{"formula": "InZr4N2", "sg": "#63", "case": "neutral N vacancy defect, supercell size: 28 atoms, reference: pure elements", "xc": "r2SCAN+SOC", "remark": "doubtful: it includes the strain energy of another functional's geometry", "formation enthalpy [eV]": 4.29}
{"formula": "AgNi2Li6", "sg": "#12", "xc": "PBEsol", "volume per atom [Å^3/atom]": 13.4}
{"formula": "PdCo3", "sg": "#139", "xc": "HSE06", "net magnetic moment μ [μB per atom]": 1.58}
{"formula": "orthorhombic CsO4I", "sg": "Pnma", "case": "(001) surface, 14.4 Å film", "xc": "r²SCAN", "ionization potential [eV]": 7.60}
{"formula": "Ag5Au", "sg": "#123", "case": "(101) face, 11.2-Å-thick slab", "xc": "SCAN+rVV10", "theoretical energy gap [eV]": 0.00}
{"formula": "Sn2GeS3Se3", "sg": "#156", "xc": "optB86b-vdW", "theoretical max. energy gap near EF [eV]": 0.203, "theoretical occupied-unoccupied gap [eV]": 0.203}
{"formula": "Sb6S2Se2Te5", "sg": "#12", "case": "2D form, 1-layer-thick film", "xc": "HSE06+D3(BJ)", "remark": "doubtful: this k-mesh is coarse for a metal", "ionization potential [eV]": 5.33}
{"formula": "zinc-blende magnesium selenide", "sg": "#216", "case": "Cr-on-Mg substitution, 1/27 substitution", "xc": "r²SCAN", "remark": "doubtful: the run may have ended in a false, metastable or unconverged electronic or spin state", "substitution energy E_sub [eV]": 2.55}